Calculated properties

- orthorhombic tridymite (SiO2) (C2221), Ga substituting for Si, 1 in 12: r²SCAN (remark: doubtful: it includes the strain energy of another functional's geometry) substitution energy 6.15 eV
- kesterite Cu2ZnGeTe4, aluminum substituting for zinc (AlZn), 1/5 substitution: LDA (remark: doubtful: it includes the strain energy of another functional's geometry) substitution energy 0.01 eV
- titanium (Ti), (001) thin film, ~12 Å thick: PBE density of states within about 0.2 eV of the Fermi level 2.126 states/eV per atom
- LaIr2As2 (No. 129), (110)-oriented surface, 8.7 Å thin film: PW91 density of states within about 0.2 eV of the Fermi level 0.528 states/eV per atom
- ordered Hf0.5Zr0.5N (No. 164): WC density of states within about 0.4 eV of the Fermi level 0.263 states/eV per atom
- wurtzite indium(III) arsenide (No. 186), neutral interstitial arsenic (As_i), supercell size: 36 atoms, chemical potential limit: As-rich: r²SCAN formation energy 2.57 eV
- PbSi2C3 (No. 44), (100)-oriented surface, 8.2 Å thin film: PBE+D3 work function 4.92 eV
- Tl2VCS (No. 187): LDA volume 18.7 Å³/atom